pristine TiN(100), WOCl4 adsorbed on a full inhibitor layer of aniline (bound by aniline → C6H6N* + ½ H2; 4.5 per nm²), less one molecule per cell,, simulation cell cross-section 1.78 nm² / r2SCAN+rVV10 (remark: not checked against measurements) / molecular E_ads, negative for exothermic adsorption -3.56 eV
amorphous HfO2 with 6.7 OH per nm², 1-octanethiol adsorbed, 2.39 nm² cell / HSE06-D3(BJ)//r2SCAN+rVV10 (remark: not checked against measurements; one patch of a glass that a learned potential made) / molecular E_ads, negative for exothermic adsorption -1.76 eV
bare Ru(10-10) surface, MoOCl4 adsorbed, simulation cell cross-section 0.92 nm² / rev-vdW-DF2//r2SCAN+rVV10 (remark: this method missed its lab check on desorption; a bond of the adsorbed molecule is much longer than in the gas; its electronic state is in doubt; r2SCAN+rVV10's magnetism here may be an artefact) / molecular E_ads, negative for exothermic adsorption -5.85 eV
bare W(110) surface, tetrakis(ethylmethylamido)hafnium adsorbed on a full inhibitor layer of butanethiol (bound by BuSH → C4H9S* + ½ H2; 6.1 per nm²), less one molecule per cell,, simulation cell cross-section 1.48 nm² / r2SCAN+rVV10 (remark: not checked against measurements; the reference layer relaxed to a lower form) / molecular E_ads, negative for exothermic adsorption -0.72 eV